Calculated properties

Crystal  Space group  Theory  Result  lab value
monoclinic MnP4O12  P21  r2SCAN+U  effective mass of electrons along the crystallographic a axis 3.5 m_e; effective electron mass in the b direction 33 m_e  -
triclinic FeTe6O13  P-1  r2SCAN+U  total magnetic moment per atom 0.00 μ_B/atom  -
Ti-umbite (K2TiSi3O9·H2O)  -  DFT-r2SCAN  energy above the convex hull 0.0 meV/atom; cohesive energy per atom 5.63 eV atom⁻¹; volumetric mass density 2.70 g/cm3  density = 2.701 g/cm³ (powder, calculated from X-ray cell, X-ray diffraction)
tetragonal Mg2IrGe2  P4/mbm  DFT-r2SCAN  interband ε_2 at 0.5 eV 12; interband ε_2 at 0.75 eV 7.3; interband ε_2 at 1 eV 6.4; interband ε_2 at 1.25 eV 8.3; interband ε_2 at 1.5 eV 11; interband ε_2 at 2 eV 14  -
orthorhombic C3H7N2NaO5  P212121  r2SCAN+rVV10  DOS effective mass m_d* of the conduction band 7.6 m_e; effective density of states in the conduction band at room temperature 5.3e+20 per cm³; energy separation between the two lowest conduction bands 0.00 eV; effective mass of a hole (m*_h) 3.7 m_e; valence band DOS mass 6.0 m_e; valence band effective density of states N_v at room temperature 3.7e+20 per cm³  -
monoclinic Bi2InCrO6  P21/c  r2SCAN+U  elastic tensor component C44 77.3 GPa; elastic tensor component C55 73.7 GPa; elastic tensor component C66 65.7 GPa; elastic tensor component C15 -2.4 GPa; elastic tensor component C25 2.7 GPa; elastic tensor component C35 6.9 GPa  -
orthorhombic CsCoScSe3  Cmcm  r2SCAN+rVV10  minimum Co–Se interatomic distance 2.38 Å; minimum Sc–Se interatomic distance 2.72 Å; minimum Cs–Se interatomic distance 3.58 Å  -
monoclinic ZrOSCl6  P21/c  r2SCAN+rVV10 shifted to the HSE06 gap  n(589 nm) at 35° from the a axis 1.76; refractive index n_b at 589 nm 1.91; refractive index (589 nm, 10° from c) 1.94  -
orthorhombic Hf3TaC4  Cmmm  DFT-r2SCAN  hafnium 5d occupation number per atom 2.8; tantalum 5d occupation number per atom 3.5; carbon 2p occupation number per atom 3.4; occupied C 2p band center relative to the Fermi level -3.69 eV  -
trigonal Ca4Pd2Au3  P-3m1  DFT-r2SCAN  mean atomic volume 22.0 Å3/atom  -
rhombohedral GdYO2  R-3m  DFT-r2SCAN  ħω_p 2.39 eV; square root of the mean-square Fermi velocity 4.24 ×10⁵ m/s; λ × ρ_0 40.0 ×10⁻¹⁶ Ω m²; minimum unscreened plasma frequency 0.58 eV; max. plasma freq. 2.90 eV; ρ_0λ along the best axis 27.3 ×10⁻¹⁶ Ω m²  -
ScNiSi2  Immm  DFT-r2SCAN  unscreened Drude plasma frequency ħω_p 3.77 eV; smallest eigenvalue of the unscreened plasma frequency tensor 2.98 eV; lowest volume plasmon energy E_p 18.12 eV; absorptance averaged over the solar spectrum in the opaque limit 47 %; visible light transmission (VLT) through a 10 nm film 23 %; hyperbolic window width 0.00 eV  -
triclinic C11H19Cl2FeN2PS  P-1  r2SCAN+rVV10  iron electric field gradient (V_zz) 16.0 ×10²¹ V/m²; electric field gradient asymmetry η at the iron nucleus 0.28; phosphorus electric field gradient (V_zz) 5.94 ×10²¹ V/m²; electric field gradient asymmetry η at the phosphorus nucleus 0.63; sulfur electric field gradient (V_zz) 17.9 ×10²¹ V/m²; electric field gradient asymmetry η at the sulfur nucleus 0.36  -
monoclinic Y6CN2S2  C2/m  DFT-r2SCAN  Y 4d contribution to N(E_F) in states per eV per Y atom 0.47; C 2p contribution to N(E_F) in states per eV per C atom 0.076; N 2p contribution to N(E_F) in states per eV per N atom 0.059; S 3p contribution to N(E_F) in states per eV per S atom 0.039  -
trigonal RaBiAtO6  P312  DFT-r2SCAN  energy above the convex hull 35 meV/atom; volumetric mass density 7.32 g/cm3; spin-orbit-corrected formation energy per atom -1.119 eV atom⁻¹  -
tetragonal CaNi2P2  I4/mmm  DFT-r2SCAN  real dielectric function ε_1(633 nm) 1.5; imaginary dielectric function ε_2(633 nm) 11  -